Calculated properties

| formula | case | functional | remark | result |
|---|---|---|---|---|
| isolated slab with 6 metal-atom layers built from bulk ferroelectric Pca21 Hf0.5Zr0.5O2 in the (010) orientation | polar axis c, Hf and Zr in alternate planes, with 1 × (O replaced by 2 F) on each face per 27 Å² cell | PBEsol on r2SCAN+rVV10 geometries | not checked against measurements; the bare film is only metastable | oxygen-to-fluorine substitution energy of the bare film per O replaced by 2 F (reactant HF, byproduct H2O, negative if favorable) -2.379 eV |
| isolated slab with 6 metal-atom layers built from bulk ferroelectric Pca21 ZrO2 in the (001) orientation | polar axis c, with 1 × (O replaced by 2 F) on each face per 27 Å² cell, faces named by its polarization as cut | HSE06 on r2SCAN+rVV10 geometries | not checked against measurements; the film left that phase as it relaxed, and what it became depends on the search; rough, as the bare film leaves this phase | oxygen-to-fluorine substitution energy of the bare film per O replaced by 2 F (reactant HF, byproduct H2O, negative if favorable) -2.631 eV |
| a free-standing (100) film of 6 cation layers cut from antipolar orthorhombic (Pbca) HfO2 | indexed on a 10.0 × 5.2 × 5.0 Å cell, with 1 × (O replaced by 2 Cl) on each face per 26 Å² cell | one-shot HSE06 on r2SCAN+rVV10 orbitals and geometries | not checked against measurements; the bare film is only metastable | oxygen-to-chlorine substitution energy of the bare film per O replaced by 2 Cl (reactant HCl, byproduct H2O, negative if favorable) -1.269 eV; change in ionization potential relative to the bare film (from the bulk VBM, averaged over both surfaces) 1.06 eV |